Simulation summary

[GGA-PBE] trigonal ordered Hf0.5Zr0.5Se2 [P-3m1, No. 164], P atom occupying a Se lattice site (PSe) (site 4 of 4), 1-in-24 replacement (remark: doubtful: it includes the strain energy of another functional's geometry): substitution energy E_sub = 1.93 eV
[GGA-PBE] trigonal W2C [P-31m, No. 162], S atom occupying a C lattice site (SC) (site 2 of 2), 1-in-9 replacement (remark: doubtful: it includes the strain energy of another functional's geometry): substitution energy E_sub = 2.72 eV
[PET-OMAD-S (machine-learned potential)] trigonal Ga3NPAs [P3m1, No. 156], Se atom occupying an As lattice site (SeAs), 1-in-4 replacement: substitution energy E_sub = -0.67 eV
[SevenNet-l3i5 (machine-learned potential)] rhombohedral IrCo3GeSi3 [R3, No. 146], Au atom occupying an Ir lattice site (AuIr), 1-in-4 replacement: substitution energy E_sub = 2.62 eV
[LDA] rhombohedral CdGeP2 [R3m, No. 160], In atom occupying a Ge lattice site (InGe), 1-in-7 replacement (remark: doubtful: it includes the strain energy of another functional's geometry): substitution energy E_sub = -0.60 eV
[GGA-PBEsol] hexagonal SrPd5 [P6/mmm, No. 191], Ba atom occupying a Sr lattice site (BaSr), 1-in-6 replacement: substitution energy E_sub = 0.20 eV
[SevenNet-l3i5 (machine-learned potential)] Si2N2O [Cmc21], Ga substituting for Si, 1 in 12: substitution energy E_sub = 3.42 eV
[SevenNet-0 (machine-learned potential)] MgZnSe2 [R3m], Ag substituting for Zn, 1 in 7: substitution energy E_sub = 1.43 eV
[GGA-PBEsol] cubic Si4GeC3 [P-43m, No. 215], Al atom occupying a Si lattice site (AlSi), 1-in-16 replacement: substitution energy E_sub = 0.44 eV
[GGA-PBE] Pb5S2Se3 [C2/m], Al substituting for Pb (next to 3 S and 3 Se), 1 in 15: substitution energy E_sub = 0.27 eV
[GGA-PBE] trigonal GaP [P3m1, No. 156], Sn atom occupying a Ga lattice site (SnGa), 1-in-18 doping, with +0.75% equibiaxial strain parallel to (0001) (remark: doubtful): substitution energy E_sub = 1.65 eV
[GGA-PBE] body-centered cubic Mo, Ta on a lattice site (TaMo), 1-in-32 replacement (remark: doubtful): substitution energy E_sub = -0.54 eV
[r²SCAN] orthorhombic SnGeSiN4 [Imma, No. 74], Ga atom occupying a Ge lattice site (GaGe), 1-in-4 replacement: substitution energy E_sub = 0.99 eV
[PET-OMat-S (machine-learned potential)] Sn2S2SeTe [P3m1], Sb substituting for Te, under -0.75% of biaxial strain in the (0001) plane (on the ordered crystal's own axes), 1 in 4 (remark: doubtful: it includes the strain energy of another functional's geometry): substitution energy E_sub = -0.05 eV
[SevenNet-l3i5 (machine-learned potential)] rocksalt TaC [Fm-3m, No. 225], N atom occupying a C lattice site (NC), 1-in-16 replacement: substitution energy E_sub = -0.78 eV
[rev-vdW-DF2] hexagonal TaMoS2Se2 [P-6m2, No. 187], Fe atom occupying a Ta lattice site (FeTa), 1-in-4 replacement: substitution energy E_sub = 1.77 eV
[PET-MAD-S 1.6 (machine-learned potential)] trigonal Zr2NbN3 [P-3m1, No. 164], C atom occupying a N lattice site (CN) (next to 6 Zr), 1-in-12 replacement: substitution energy E_sub = 1.47 eV
[LDA] rhombohedral ordered AlP0.25As0.75 [R3m, No. 160], Ga atom occupying an Al lattice site (GaAl) (site 1 of 4), in-plane biaxial strain of +3%, (0001) orientation (pseudocubic {111}), 1-in-16 substitution (remark: doubtful: it includes the strain energy of another functional's geometry): substitution energy E_sub = 0.43 eV
[PET-OMat-S (machine-learned potential)] hexagonal ordered MoSe0.5Te1.5 [P-6m2, No. 187], As atom occupying a Se lattice site (AsSe), 1-in-6 replacement (remark: doubtful: it includes the strain energy of another functional's geometry): substitution energy E_sub = 1.12 eV
[GGA-PBE] monoclinic ordered Ga0.5In0.5P [C2/m, No. 12], Se atom occupying a P lattice site (SeP), 1-in-18 replacement: substitution energy E_sub = -0.99 eV
[PET-OMat-S (machine-learned potential)] MnGa4 [R-3m], Zn substituting for Ga, 1 in 24: substitution energy E_sub = -0.03 eV
[revPBE] orthorhombic Ca2Si, Na atom occupying a Ca lattice site (NaCa) (4-fold site), 1-in-16 replacement (remark: doubtful: it includes the strain energy of another functional's geometry): substitution energy E_sub = 1.13 eV
[GGA-PBE] trigonal Ge [P-3m1, No. 164], P on a lattice site (PGe), 1-in-36 replacement (remark: doubtful: it includes the strain energy of another functional's geometry): substitution energy E_sub = 0.37 eV
[MACE-MPA-0 (machine-learned potential)] 4H-ZnS, Al atom occupying a Zn lattice site (AlZn) (site 2 of 2), 1-in-16 doping, with +1.6% equibiaxial strain parallel to (0001): substitution energy E_sub = -0.40 eV
[LDA] rhombohedral Li2HfMoO6 [R3, No. 146], W atom occupying a Mo lattice site (WMo), 1-in-4 replacement (remark: doubtful: it includes the strain energy of another functional's geometry): substitution energy E_sub = -1.12 eV
[PET-OMat-S+D3(BJ) (machine-learned potential)] nevskite (BiSe), N atom occupying a Se lattice site (NSe) (site 1 of 3), 1-in-18 replacement: substitution energy E_sub = 2.23 eV
[r²SCAN] perovskite KMgF3 [Pm-3m], Na substituting for K, 1 in 7: substitution energy E_sub = 0.57 eV
[PBE+D3(BJ)] monoclinic ordered Mg0.5Zn0.5O [C2/m, No. 12], Ga atom occupying a Zn lattice site (GaZn) (site 1 of 2), 1-in-9 replacement (remark: doubtful: it includes the strain energy of another functional's geometry): substitution energy E_sub = 0.91 eV
[GGA-PBEsol] monoclinic PdPtGe [Cm, No. 8], As atom occupying a Ge lattice site (AsGe) (next to 4 Pd and 5 Pt), 1-in-9 replacement: substitution energy E_sub = 0.73 eV
[PET-OMat-S+D3(BJ) (machine-learned potential)] trigonal MoWS3Se [P3m1, No. 156], As atom occupying a Se lattice site (AsSe) (next to 3 Mo), 1-in-6 replacement: substitution energy E_sub = 1.10 eV
[r²SCAN] rhombohedral CdSnSb2 [R3m, No. 160], Bi atom occupying a Sn lattice site (BiSn), 1-in-7 replacement (remark: doubtful: it includes the strain energy of another functional's geometry): substitution energy E_sub = 0.54 eV
[GGA-PBEsol] trigonal ordered Ge0.25Si0.75 [P3m1, No. 156], P atom occupying a Si lattice site (PSi) (site 8 of 12), 1-in-48 replacement: substitution energy E_sub = 0.13 eV